{"compound": "rhombohedral LaRhCo₂", "space_group": "R-3m, #166", "method": "r2SCAN", "density of states within about 0.2 eV of the Fermi energy [states/eV per atom]": 0.750, "⟨vF⟩ [10⁵ m/s]": 3.798, "spin polarization ratio near the Fermi energy [%]": -36.28, "maximum local spin moment [Bohr magnetons]": 1.783}
{"compound": "tetragonal Li₄Cu", "space_group": "I4/mmm, #139", "method": "HSE06", "heat of formation [eV per atom]": 0.01}
{"compound": "Co3Ag2Cu3", "space_group": "P3m1", "method": "HSE06", "density of states within about 0.2 eV of the Fermi energy [states/eV per atom]": 0.299, "spin polarization ratio near the Fermi energy [%]": -22.11, "maximum local spin moment [Bohr magnetons]": 2.263}
{"compound": "trigonal Mg₃Cd₃Se₅Te", "space_group": "P3m1, #156", "system": "-2.4% strain applied along the [0001] axis", "method": "HSE06", "lattice parameter a [Å]": 4.372, "lattice constant c [Å]": 20.59, "theoretical density [g/cc]": 4.543, "average nearest-neighbour interatomic distance [Å]": 2.611, "shortest Se–X distance (X in the first shell) [Å]": 2.560, "longest Se–neighbour distance in the first coordination sphere [Å]": 2.655}
{"compound": "orthorhombic La₃YAs₄", "space_group": "Cmmm, #65", "method": "r2SCAN+rVV10", "computed band gap Eg [eV]": 0.00}
{"compound": "ScHfAl4", "space_group": "F-43m", "method": "PBEsol", "density of states within about 0.2 eV of the Fermi energy [states/eV per atom]": 0.345, "GH [GPa]": 90.58, "Young's modulus E in the Hill approximation [GPa]": 212.6, "elastic modulus C11 [GPa]": 240.8, "elastic modulus C12 [GPa]": 42.49, "elastic modulus C44 [GPa]": 85.27}
{"compound": "tetragonal SbTe", "space_group": "I4/mmm, #139", "method": "LDA", "heat of formation [eV per atom]": -0.01}
{"compound": "trigonal SrCa₂As₂", "space_group": "P-3m1, #164", "system": "biaxially strained by -1.2% in the (0001) plane", "method": "HSE06", "computed lowest direct bandgap [eV]": 2.546}
{"compound": "monoclinic BaSr₄N₂Te₂", "space_group": "C2/m, #12", "method": "PBEsol", "Debye temperature derived from elastic moduli [K]": 196.6}
{"compound": "hexagonal ScAgGa", "space_group": "P-6m2, #187", "method": "BLYP", "atomic volume [Å3/atom]": 19.7}
{"compound": "rhombohedral PtPdCo₃Ni", "space_group": "R3m, #160", "method": "r2SCAN", "density of states within about 0.4 eV of the Fermi energy [states/eV per atom]": 0.932, "spin polarization ratio near the Fermi energy [%]": -71.66, "highest zone-center phonon frequency of the computed cell [1/cm]": 405.9, "maximum local spin moment [Bohr magnetons]": 2.077}
{"compound": "monoclinic CuSn", "space_group": "P2₁/m, #11", "method": "AM05", "computed band gap Eg [eV]": 0.00}
{"compound": "rhombohedral NiCo₃GeSi₃", "space_group": "R3, #146", "method": "SCAN", "remark": "doubtful: it includes the strain energy of another functional's geometry", "heat of formation [eV per atom]": -0.43}
{"compound": "orthorhombic Ag₂GeTe₂Se", "space_group": "Cmc2₁, #36", "system": "fixed Ag₂GeTe₂S cell", "method": "r2SCAN", "lowest optical phonon frequency at Γ (imaginary shown as negative) [1/cm]": 12.28}
{"compound": "tetragonal TiVN", "space_group": "P4/mmm, #123", "method": "PBEsol+DMFT", "largest paramagnetic-state d-shell local moment at long times [Bohr magnetons]": 0.454, "instantaneous d-shell moment (maximum over sites) [Bohr magnetons]": 1.965, "mass enhancement m*/m": 1.446}
{"compound": "BaAu2Ga2", "space_group": "I4/mmm", "method": "mBEEF", "density of states within about 0.2 eV of the Fermi energy [states/eV per atom]": 0.523}
{"compound": "cubic Ti₃PtN", "space_group": "Pm-3m, #221", "method": "MACE-MPA-0 (machine-learned potential)", "atomic volume [Å3/atom]": 13.7}
{"compound": "BaPdZn3", "space_group": "I4mm", "method": "HSE06", "heat of formation [eV per atom]": -0.39}
{"compound": "orthorhombic Eu₂Ag₂Al", "space_group": "Immm, #71", "method": "r2SCAN", "lowest optical phonon frequency at Γ (imaginary shown as negative) [1/cm]": 72.18}
{"compound": "monoclinic ordered CuIn₀.₅Al₀.₅O₂", "space_group": "P2/m, #10", "method": "mBJ", "computed band gap Eg [eV]": 1.34}
{"compound": "orthorhombic InAl₂Bi₃", "space_group": "Imm2, #44", "method": "r2SCAN", "atomic volume [Å3/atom]": 34.2}
{"compound": "Mg6NPAs2", "space_group": "Fm-3m", "method": "SevenNet-l3i5 (machine-learned potential)", "lowest optical phonon frequency at Γ (imaginary shown as negative) [1/cm]": -118.3}
{"compound": "cubic In₄Sn₄Bi₃Sb", "space_group": "P-43m, #215", "method": "LDA", "remark": "doubtful: the cell and its end members may not have kept one structure", "ΔH_mix relative to InSnBi (F-43m) and InSnSb (F-43m) [meV per atom]": -0.381}
{"compound": "tetragonal CsAlTe₂", "space_group": "I4/mcm, #140", "method": "B3PW91", "computed band gap Eg [eV]": 3.15}